r²SCAN+rVV10 run on polar orthorhombic (Pca21) ZrO2 with Ce on 12.5% of the cation sites, with the dopants clustered on neighbouring sites, stress-free, Zr28Ce4O64 cell, single domain, axis 1 the long one and 3 along the polarization as counted from fluorite finished: clamped-ion contribution to the piezoelectric constant e33 = 0.65 C/m2, internal-relaxation part of the piezoelectric stress coefficient e33 = -2.48 C/m2, clamped-ion elastic stiffness constant c33 = 414 GPa
r²SCAN+rVV10 run on polar orthorhombic (Pca21) ZrO₂ with Ti on 6.25% of the cation sites, one Zr₃₀Ti₂O₆₄ quasi-random supercell as a single-domain (111) film, equibiaxial strain of +1%, Voigt axes set with 1 on the long axis and 3 on the polarization vector counted from the fluorite structure finished: clamped-ion contribution to the piezoelectric constant e33 = 0.65 C/m2, internal-relaxation part of the piezoelectric stress coefficient e33 = -2.72 C/m2, clamped-ion elastic stiffness constant c33 = 421 GPa
r²SCAN+rVV10 run on wurtzite AlN alloyed with Gd at 8.33% of the cation sites, single-domain, fully relaxed Al₄₄Gd₄N₄₈ supercell, one special quasi-random structure finished: clamped-ion contribution to the piezoelectric constant e33 = -0.48 C/m2, internal-relaxation part of the piezoelectric stress coefficient e33 = 2.09 C/m2, clamped-ion elastic stiffness constant c33 = 438 GPa
r²SCAN+rVV10 run on wurtzite-type Al₀.₆₇Sc₀.₃₃N doped with zinc on 2.08% of the cation sites and oxygen on 2.08% of the anion sites, single-domain, fully relaxed Al₃₁Sc₁₆ZnN₄₇O supercell, one special quasi-random structure finished: clamped-ion contribution to the piezoelectric constant e33 = -0.50 C/m2, internal-relaxation part of the piezoelectric stress coefficient e33 = 3.29 C/m2, clamped-ion elastic stiffness constant c33 = 359 GPa
r²SCAN+rVV10 run on vacancy-compensated Sb-doped Pca2₁ HfO₂, Sb on 18.8% of cation sites and vacancies on 4.69% of O sites, cell and ions relaxed to zero stress, single Hf₂₆Sb₆O₆₁ SQS cell, single-domain state, 1 along the long axis, 3 along P measured from the fluorite phase finished: clamped-ion contribution to the piezoelectric constant e33 = 0.64 C/m2, internal-relaxation part of the piezoelectric stress coefficient e33 = -1.80 C/m2, clamped-ion elastic stiffness constant c33 = 402 GPa
r²SCAN+rVV10 run on vacancy-compensated La-doped Pca2₁ Hf₀.₅Zr₀.₅O₂, La on 6.25% of cation sites and vacancies on 1.56% of O sites, one Hf₁₅Zr₁₅La₂O₆₃ quasi-random supercell as a single-domain (001) film, equibiaxial strain of -1%, Voigt axes set with 1 on the long axis and 3 on the polarization vector counted from the fluorite structure finished: clamped-ion contribution to the piezoelectric constant e33 = 0.62 C/m2, internal-relaxation part of the piezoelectric stress coefficient e33 = -1.87 C/m2, clamped-ion elastic stiffness constant c33 = 430 GPa
r²SCAN+rVV10 run on orthorhombic Pca21 HfO₂ in which Y atoms clustered next to one another take 12.5% of the metal sites and 3.12% of the O atoms are removed to balance the charge, at zero stress, Hf₂₈Y₄O₆₂ supercell without domain walls, tensor axes: 1 long axis, 3 along P (P = 0 in fluorite) (remark: functionals disagree widely) finished: clamped-ion contribution to the piezoelectric constant e33 = 0.50 C/m2, internal-relaxation part of the piezoelectric stress coefficient e33 = -0.43 C/m2
r²SCAN+rVV10 run on ZrO₂ in the polar orthorhombic Pca2_1 structure with Si replacing 6.25% of the cations, the dopants filling adjacent (001) cation planes of the polar phase in turn, at zero stress, Zr₃₀Si₂O₆₄ supercell without domain walls, tensor axes: 1 long axis, 3 along P (P = 0 in fluorite) finished: clamped-ion contribution to the piezoelectric constant e33 = 0.58 C/m2, internal-relaxation part of the piezoelectric stress coefficient e33 = -2.14 C/m2, clamped-ion elastic stiffness constant c33 = 430 GPa
r²SCAN+rVV10 run on wurtzite GaN with Y on 33.3% of the cation sites, (0001) film at -1% biaxial strain, one quasi-random Ga32Y16N48 cell, single domain finished: clamped-ion contribution to the piezoelectric constant e33 = -0.86 C/m2, internal-relaxation part of the piezoelectric stress coefficient e33 = 2.49 C/m2, clamped-ion elastic stiffness constant c33 = 344 GPa
r²SCAN+rVV10 run on vacancy-compensated In-doped Pca2₁ HfO₂, In on 6.25% of cation sites and vacancies on 1.56% of O sites, one Hf₃₀In₂O₆₃ quasi-random supercell as a single-domain (001) film, equibiaxial strain of +2%, Voigt axes set with 1 on the long axis and 3 on the polarization vector counted from the fluorite structure finished: clamped-ion contribution to the piezoelectric constant e33 = 0.53 C/m2, internal-relaxation part of the piezoelectric stress coefficient e33 = -2.33 C/m2, clamped-ion elastic stiffness constant c33 = 430 GPa
r²SCAN+rVV10 run on wurtzite GaN alloyed with Sc at 25% of the cation sites, (0001)-oriented film at +1% biaxial strain, single Ga₃₆Sc₁₂N₄₈ special quasirandom structure, monodomain finished: clamped-ion contribution to the piezoelectric constant e33 = -0.82 C/m2, internal-relaxation part of the piezoelectric stress coefficient e33 = 2.63 C/m2, clamped-ion elastic stiffness constant c33 = 370 GPa
r²SCAN+rVV10 run on wurtzite Al0.67Sc0.33N with Y on 16.7% of the cation sites, (0001) film at -2% biaxial strain, one quasi-random Al24Sc16Y8N48 cell, single domain finished: clamped-ion contribution to the piezoelectric constant e33 = -0.61 C/m2, internal-relaxation part of the piezoelectric stress coefficient e33 = 2.92 C/m2, clamped-ion elastic stiffness constant c33 = 340 GPa